First-principles data

Formula; Space group; System; Theory; E_vac − E_F [eV]
(10-12)-oriented Ti3C2As surface; P6_3/mmc; -; PBEsol; 3.58
Ti3Zn2Ga intermetallic; Cmmm; (131) surface; r2SCAN; 4.41
(100)-oriented rock-salt gallium telluride surface; Fm-3m; -; r2SCAN; 4.69
CaAg5In intermetallic; Pnma; (104) surface; r2SCAN; 3.95
Mn4Si7 (manganese silicide); P-4c2; (112) surface, NSP calculation; PBEsol; 4.62
Hf4PdCu intermetallic; Cmmm; (010) surface; r2SCAN; 4.33
NbCoB3 (niobium cobalt boride); Cmcm; (010) surface, NSP calculation; r2SCAN; 4.96
Sc2In3 intermetallic; P4/m; (310) surface; r2SCAN; 3.84
CaTi2O4 (calcium titanium oxide); Cmcm; (130) surface; r2SCAN; 1.61
Sc7Ru2Te2 (scandium ruthenium telluride); Imm2; (010) surface; r2SCAN; 3.88
LaScNiP2 (lanthanum scandium nickel phosphide); P-3m1; (01-12) surface, NSP calculation; r2SCAN; 2.85
(101)-oriented CuAl2-type iron distannide surface; -; -; r2SCAN; 4.29